Relaxed structures from a DFT study of the gas-phase abstraction Nb((CH3)3CN)(N(CH3)2)3 + OH → Nb((CH3)3CN)(CH3NCH2)(N(CH3)2)2 + H2O

They can include metastable forms and fragments. Learned potentials proposed many of the starting structures.

The reactants' complex (10 C, 28 H, 4 N, 1 Nb and 1 O atoms, doublet), relaxed in ωB97X-D3(BJ):
44
pbc="F F F"
Nb -0.525 -0.418 0.429
C -0.765 2.61 -1.793
H -0.806 3.318 -2.637
H -0.154 3.058 -0.995
H -1.785 2.468 -1.402
C -0.173 1.261 -2.23
C -1.047 0.644 -3.332
H -2.06 0.446 -2.949
H -0.617 -0.307 -3.68
H -1.123 1.324 -4.196
C 1.259 1.455 -2.752
H 1.897 1.904 -1.975
H 1.275 2.116 -3.634
H 1.696 0.485 -3.034
N -0.141 0.37 -1.094
C -1.328 -2.757 -1.503
H -0.673 -3.648 -1.591
H -1.008 -2.023 -2.252
H -2.358 -3.085 -1.753
N -1.26 -2.178 -0.18
C -1.663 -3.12 0.844
H -1.618 -2.661 1.846
H -2.705 -3.471 0.697
H -1.012 -4.017 0.86
C 1.162 -1.472 2.639
H 0.126 -1.452 3.02
H 1.526 -2.514 2.729
H 1.772 -0.849 3.328
N 1.22 -0.989 1.279
C 2.557 -0.949 0.741
H 2.538 -0.569 -0.289
H 3.226 -0.297 1.343
H 3.019 -1.957 0.727
C 1.342 2.134 1.38
H 1.174 3.227 1.426
H 1.684 1.858 0.376
H 2.136 1.894 2.112
N 0.127 1.435 1.703
C -0.355 1.711 3.03
H 0.349 1.294 3.777
H -0.404 2.801 3.208
H -1.346 1.26 3.16
O -2.177 0.058 1.439
H -2.984 -0.399 1.182
